Calculated properties

compound  functional  remark  ΔE(terrace → step foot) [eV]
single Cu adatom at a B-type step on Cu(111) with W in every other edge site  r2SCAN+rVV10  the adatom is partly embedded, or the surface buckles under it; the added element's arrangement is assumed  -1.007
a single Mo adatom at a close-packed step, with Bi in every second site of its edge, of Mo(110)  DFT (PBEsol)  the adatom is metastable, as it's lower once it enters or rearranges the surface; the added element's arrangement is assumed  -0.395
Ir monomer at a B step, the kind with triangular microfacets, on Ir(111)  DFT (PBEsol)  -  -1.296